compound, symmetry, system, method, remark, result
Ga6PAs2Sb3, Cm, "point defect Sb_As⁰ (site 2 of 2), 36-atom cell, μi = μi(pure element)", PET-OMat-S (machine-learned potential), -, defect formation energy 0.49 eV
ordered Ge0.125Si0.875, Pmma, "point defect Si_Ge⁰, 32 atoms/cell", r²SCAN, -, calculated largest Eg near the Fermi energy 0.732 eV; calculated HOMO-LUMO energy gap ΔEHL 0.732 eV
Fe2Pd8Au, C2/m, "(100) surface, 13.2 Å film", GGA-PBEsol, -, vacuum work function 4.62 eV
LaCu2GaSn, P4/nmm, -, SevenNet-0 (machine-learned potential), -, V/N 20.1 Å^3/atom
ZrNi2Si2, Fmmm, -, HISS, -, D(E) averaged from about 0.4 eV below to about 0.4 eV above EF 0.340 states/eV per atom
ordered YCuGe0.5Sn0.5, P3m1, -, AM05, doubtful, D(E) averaged from about 0.4 eV below to about 0.4 eV above EF 0.221 states/eV per atom
Rb2SSe2, Cmc21, -, GGA-PBEsol, -, effective mass of electrons 0.48 mₑ
AgAlSiS4, I-4, "point defect Zn_Al, substituted fraction x = 1/5", LDA, doubtful, net spin magnetisation per cell 0.008 μB; max. atomic spin moment ms 0.001 μB